When mercury incorporated on the aluminum sublattice (site 1 of 2) in Zr2Al4C5 (R-3m) (Hg doping level: 25%) is calculated with r²SCAN, the density of states within about 0.4 eV of the Fermi level is 0.192 states/eV per atom.
We ran GGA-PBEsol on neutral gold on the indium site (5-fold site) in In3AuBa (I4mm) (25-atom supercell) and found that its density of states within about 0.4 eV of the Fermi level is 0.456 states/eV per atom.